* Ta2Mo2O11 (space group C2/m, No. 12): r2SCAN electronic dielectric constant 4.77, lowest optical phonon frequency at Γ 38 cm-1, max. Gamma-point phonon frequency (incl. LO/TO splitting) 1054 cm-1, mean wavenumber of the polar vibrational modes 196 cm-1
* Li5Al3B2Te10 (space group P1, No. 1): B3LYP electronic dielectric constant 5.13, lowest optical phonon frequency at Γ 32 cm-1, max. Gamma-point phonon frequency (incl. LO/TO splitting) 666 cm-1
* CaAlO(BO3) (space group Ccc2, No. 37): HSEsol electronic dielectric constant 2.50, lowest optical phonon frequency at Γ 85 cm-1, max. Gamma-point phonon frequency (incl. LO/TO splitting) 1424 cm-1
* Bi2Ti3O9 (space group C2/c): r2SCANh electronic dielectric constant 6.10, lowest optical phonon frequency at Γ -80 cm-1, max. Gamma-point phonon frequency (incl. LO/TO splitting) 1046 cm-1
* BaWO3F2 (space group Pm, No. 6): r2SCAN electronic dielectric constant 3.00, lowest optical phonon frequency at Γ 60 cm-1, max. Gamma-point phonon frequency (incl. LO/TO splitting) 970 cm-1
* melilite-type Y2Be2SiO7: r2SCAN electronic dielectric constant 3.39, lowest optical phonon frequency at Γ 115 cm-1, max. Gamma-point phonon frequency (incl. LO/TO splitting) 1101 cm-1, mean wavenumber of the polar vibrational modes 264 cm-1
* KPaO3 (space group R-3c, No. 167): r2SCANh electronic dielectric constant 3.89, lowest optical phonon frequency at Γ 25 cm-1, max. Gamma-point phonon frequency (incl. LO/TO splitting) 839 cm-1
* Rb3ReO5 (space group P-42_1m, No. 113): r2SCAN0 electronic dielectric constant 2.73, lowest optical phonon frequency at Γ 22 cm-1, max. Gamma-point phonon frequency (incl. LO/TO splitting) 945 cm-1
* La2Be2O5 (space group C2/c, No. 15): r2SCAN electronic dielectric constant 4.23, lowest optical phonon frequency at Γ 56 cm-1, max. Gamma-point phonon frequency (incl. LO/TO splitting) 909 cm-1, mean wavenumber of the polar vibrational modes 76 cm-1
* chalcopyrite Ga0.5Al0.5As: HSEsol electronic dielectric constant 9.39, lowest optical phonon frequency at Γ 89 cm-1, max. Gamma-point phonon frequency (incl. LO/TO splitting) 386 cm-1
* AgCuTh2N2S2 (space group P-4m2, No. 115): HSE06 electronic dielectric constant 7.58, lowest optical phonon frequency at Γ -43 cm-1, max. Gamma-point phonon frequency (incl. LO/TO splitting) 651 cm-1
* CsPr2LuRe2O12 (space group R-3): r2SCAN0 electronic dielectric constant 2.93, lowest optical phonon frequency at Γ -14 cm-1, max. Gamma-point phonon frequency (incl. LO/TO splitting) 964 cm-1
* KNa4(CN2)2(N3) (space group C2/m, No. 12): r2SCAN electronic dielectric constant 2.70, minimum optical vibrational frequency 96 cm-1, max. Gamma-point phonon frequency (incl. LO/TO splitting) 2202 cm-1, dielectric factor 1/ε∞ − 1/ε0 in the Fröhlich coupling 0.213
* Sr2Nb2O7 (space group Ima2, No. 46): r2SCAN electronic dielectric constant 4.59, lowest optical phonon frequency at Γ 52 cm-1, max. Gamma-point phonon frequency (incl. LO/TO splitting) 869 cm-1, mean wavenumber of the polar vibrational modes 92 cm-1
* NaFePO4 (space group Pna2_1, No. 33): HSE06, on the structure from r2SCAN+U electronic dielectric constant 2.42
* Mg2ZnN2 (space group I4/mmm, No. 139): r2SCANh electronic dielectric constant 5.73, lowest optical phonon frequency at Γ 167 cm-1, max. Gamma-point phonon frequency (incl. LO/TO splitting) 840 cm-1
* KNa2PO4 (space group Pna2_1, No. 33): r2SCAN electronic dielectric constant 2.29, lowest optical phonon frequency at Γ 34 cm-1, max. Gamma-point phonon frequency (incl. LO/TO splitting) 1102 cm-1, mean wavenumber of the polar vibrational modes 147 cm-1
* Ca7Cr4O16(PO4)2 (space group P1, No. 1): r2SCAN+U electronic dielectric constant 3.00, minimum optical vibrational frequency 42 cm-1, max. Gamma-point phonon frequency (incl. LO/TO splitting) 1116 cm-1, dielectric factor 1/ε∞ − 1/ε0 in the Fröhlich coupling 0.223
* Na2NiTiO4 (space group C2/c, No. 15): HSE06, on the structure from r2SCAN+U electronic dielectric constant 3.84
* CdTiO3 (space group Pmc2_1, No. 26): r2SCANh electronic dielectric constant 5.71, lowest optical phonon frequency at Γ 39 cm-1, max. Gamma-point phonon frequency (incl. LO/TO splitting) 803 cm-1
* Ca7(CN2)3F8 (space group R-3m, No. 166): r2SCANh electronic dielectric constant 2.53, lowest optical phonon frequency at Γ 21 cm-1, max. Gamma-point phonon frequency (incl. LO/TO splitting) 2236 cm-1
* Na2LiMnF5 (space group Ima2, No. 46): HSE06, on the structure from r2SCAN+U electronic dielectric constant 1.94
* MgGe3Se4 (space group R3, No. 146): B3LYP electronic dielectric constant 8.80, lowest optical phonon frequency at Γ 56 cm-1, max. Gamma-point phonon frequency (incl. LO/TO splitting) 259 cm-1
* ordered Hf0.125Zr0.875O2 (space group I-4m2, No. 119): r2SCAN electronic dielectric constant 5.03, lowest optical phonon frequency at Γ 91 cm-1, max. Gamma-point phonon frequency (incl. LO/TO splitting) 742 cm-1, mean wavenumber of the polar vibrational modes 104 cm-1
* MgTiMoO6 (space group R3): r2SCANh electronic dielectric constant 4.80, lowest optical phonon frequency at Γ 177 cm-1, max. Gamma-point phonon frequency (incl. LO/TO splitting) 953 cm-1
* Cd2SnGeP4 (space group I-4, No. 82): r2SCANh electronic dielectric constant 9.86, lowest optical phonon frequency at Γ 64 cm-1, max. Gamma-point phonon frequency (incl. LO/TO splitting) 387 cm-1
* NaBiS2 (space group R-3m): r2SCAN electronic dielectric constant 7.63, lowest optical phonon frequency at Γ 78 cm-1, max. Gamma-point phonon frequency (incl. LO/TO splitting) 276 cm-1, mean wavenumber of the polar vibrational modes 86 cm-1
* Ti3O3F6·H2O (space group Cmm2, No. 35): r2SCANh electronic dielectric constant 2.83, lowest optical phonon frequency at Γ -230 cm-1, max. Gamma-point phonon frequency (incl. LO/TO splitting) 3924 cm-1
* karrooite (MgTi2O5) (space group Cmcm): r2SCAN electronic dielectric constant 4.70, lowest optical phonon frequency at Γ 120 cm-1, max. Gamma-point phonon frequency (incl. LO/TO splitting) 904 cm-1, lowest polar phonon frequency 124 cm-1, birefringence Δn at zero frequency 0.83
* Na2Al4O7 (space group P-1, No. 2): PBEsol electronic dielectric constant 3.00, lowest optical phonon frequency at Γ 71 cm-1, dielectric factor 1/ε∞ − 1/ε0 in the Fröhlich coupling 0.264
* MgCdTe2 (space group P-4m2): HSEsol electronic dielectric constant 6.00, lowest optical phonon frequency at Γ 46 cm-1, max. Gamma-point phonon frequency (incl. LO/TO splitting) 284 cm-1
* KHI2 (space group P2_1/m, No. 11): r2SCANh electronic dielectric constant 2.96, lowest optical phonon frequency at Γ 22 cm-1, max. Gamma-point phonon frequency (incl. LO/TO splitting) 1603 cm-1